Calculated properties

When an O vacancy near the interface of monoclinic HfO2(001) on amorphous SiO2 (3.5 Å into monoclinic HfO2 from interface 2, site bonded to 3 Hf) is calculated with hybrid DFT (HSE06) (remark: one site in one model; this method missed its lab check; includes rebonding), the optical charge-transition level (0 → -1) above EV of m-HfO2 is 6.03 eV, the relaxation energy after the vertical transition from charge 0 to -1 is 0.66 eV, the optical charge-transition level (-1 → 0) above EV of m-HfO2 is 4.39 eV, the relaxation energy after the vertical transition from charge -1 to 0 is 0.98 eV and the offset ΔQ of the potential energy minima in the configuration coordinate diagram, 0/-1 is 5.4 amu^½ Å.